We ran DFT (r2SCAN) on orthorhombic NbCoAl (space group Pnma) and found that its ρ is 6.73 g/cc, its signed distance to the hull of all other phases (positive above) is 214 meV atom⁻¹, its cohesive energy is 5.15 eV per atom and its N(E_F) is 0.77 per eV per atom.
When orthorhombic Al3SiCN3 (space group Cmc21) is calculated with DFT (r2SCAN), the ρ is 3.25 g/cc, the signed distance to the hull of all other phases (positive above) is 72 meV atom⁻¹ and the cohesive energy is 5.90 eV per atom.
We ran DFT (r2SCAN) on monoclinic Ta8N13 (space group C2/m) and found that its ρ is 10.22 g/cc, its signed distance to the hull of all other phases (positive above) is 20 meV atom⁻¹ and its cohesive energy is 7.25 eV per atom.
When trigonal SrMg3Pt2Ga2 (space group P3m1) is calculated with DFT (r2SCAN), the ρ is 6.74 g/cc, the cohesive energy is 3.66 eV per atom and the N(E_F) is 0.373 per eV per atom.
We ran r2SCAN+U on BaY2MnO5 (space group Pnma) and found that its ρ is 5.86 g/cc and its signed distance to the hull of all other phases (positive above) is 8 meV atom⁻¹.
We ran DFT (r2SCAN) on tetragonal Ca3LaFe8As8 (space group P4/mmm) and found that its ρ is 5.81 g/cc, its signed distance to the hull of all other phases (positive above) is 25 meV atom⁻¹, its cohesive energy is 4.14 eV per atom and its N(E_F) is 0.29 per eV per atom.
We ran DFT (r2SCAN) on trigonal Sc2Ge2Te5 (space group P-3m1) and found that its ρ is 5.49 g/cc, its signed distance to the hull of all other phases (positive above) is 79 meV atom⁻¹ and its cohesive energy is 3.77 eV per atom.
When Ba4Fe6O12Te (space group I-43m) is calculated with r2SCAN+U+rVV10, the ρ is 4.10 g/cc and the signed distance to the hull of all other phases (positive above) is 42 meV atom⁻¹.
We ran DFT (r2SCAN) on orthorhombic ordered BeTe0.25Se0.75 (space group Pmn21) and found that its ρ is 4.49 g/cc, its signed distance to the hull of all other phases (positive above) is 30 meV atom⁻¹ and its cohesive energy is 3.92 eV per atom.
When rhombohedral ordered Hf0.75Ti0.25C (space group R-3m) is calculated with DFT (r2SCAN), the ρ is 10.99 g/cc, the signed distance to the hull of all other phases (positive above) is 34 meV atom⁻¹, the cohesive energy is 7.80 eV per atom and the N(E_F) is 0.12 per eV per atom.
When rhombohedral Ca3Pb3Bi6Te16 (space group R-3m) is calculated with r2SCAN+rVV10, the ρ is 7.02 g/cc, the signed distance to the hull of all other phases (positive above) is 63 meV atom⁻¹, the cohesive energy is 3.15 eV per atom and the N(E_F) is 0.61 per eV per atom.
We ran DFT (r2SCAN) on inverse spinel magnesium aluminate (space group P4122) and found that its ρ is 3.64 g/cc and its cohesive energy is 6.13 eV per atom. Experimentally, MgAl2O4 (Fd-3m) has a cohesive energy of 6.101 eV per atom. Experimentally, MgAl2O4 (spinel, Fd-3m) has a density of 3.578 g/cm³ (298 K).
When Lu2Si2O7 (space group C2/m) is calculated with DFT (r2SCAN), the ρ is 6.24 g/cc, the signed distance to the hull of all other phases (positive above) is -20 meV atom⁻¹ and the cohesive energy is 6.93 eV per atom. When it is measured, the density is 6.02 g/cm³ (type C (monoclinic), powder, 293 K, pycnometer).
When CaYThSb3 (space group Imm2) is calculated with DFT (r2SCAN), the ρ is 6.29 g/cc, the signed distance to the hull of all other phases (positive above) is 6 meV atom⁻¹, the cohesive energy is 4.57 eV per atom and the N(E_F) is 0.03 per eV per atom.
When antiperovskite Mg3BiN is calculated with DFT (r2SCAN), the ρ is 5.79 g/cc, the signed distance to the hull of all other phases (positive above) is -12 meV atom⁻¹ and the cohesive energy is 3.08 eV per atom.
We ran DFT (r2SCAN) on tetragonal SrCu9Al4 (space group I4/mcm) and found that its ρ is 6.31 g/cc, its signed distance to the hull of all other phases (positive above) is -9 meV atom⁻¹, its cohesive energy is 3.91 eV per atom and its N(E_F) is 0.42 per eV per atom.
When α-gallium oxide (space group R-3c) is calculated with DFT (r2SCAN), the ρ is 6.46 g/cc, the signed distance to the hull of all other phases (positive above) is 18 meV atom⁻¹ and the cohesive energy is 4.91 eV per atom. As measured, Ga2O3 (R-3c) has a density of 6.44 g/cm³ (α, X-ray density). As measured, Ga2O3 (β, monoclinic, C2/m) has a cohesive energy of 4.9031 eV per atom (0 K).
When monoclinic PbSnGe2Se4 (space group Pm) is calculated with DFT (r2SCAN), the ρ is 6.04 g/cc, the signed distance to the hull of all other phases (positive above) is 53 meV atom⁻¹ and the cohesive energy is 3.35 eV per atom.
We ran DFT (r2SCAN) on tetragonal HgBeTe2 (space group I-42d) and found that its ρ is 6.85 g/cc, its signed distance to the hull of all other phases (positive above) is 19 meV atom⁻¹ and its cohesive energy is 2.51 eV per atom.
We ran DFT (r2SCAN) on orthorhombic MgZn2O3 (space group Cmc21) and found that its ρ is 4.75 g/cc, its signed distance to the hull of all other phases (positive above) is 34 meV atom⁻¹ and its cohesive energy is 4.23 eV per atom.
When rhombohedral LaBiMgTiO6 (space group R3) is calculated with DFT (r2SCAN), the ρ is 6.88 g/cc, the signed distance to the hull of all other phases (positive above) is 11 meV atom⁻¹ and the cohesive energy is 5.87 eV per atom.
When orthorhombic Pd6Au3H (space group Pmmn) is calculated with DFT (r2SCAN), the ρ is 14.01 g/cc, the signed distance to the hull of all other phases (positive above) is 50 meV atom⁻¹, the cohesive energy is 3.76 eV per atom and the N(E_F) is 0.86 per eV per atom.
When LaBi12Sc11O36 (space group P1) is calculated with DFT (r2SCAN), the ρ is 7.41 g/cc.
We ran DFT (r2SCAN) on hexagonal Sc4TaC4I (space group P63/mmc) and found that its ρ is 6.09 g/cc, its signed distance to the hull of all other phases (positive above) is 72 meV atom⁻¹, its cohesive energy is 6.34 eV per atom and its N(E_F) is 0.15 per eV per atom.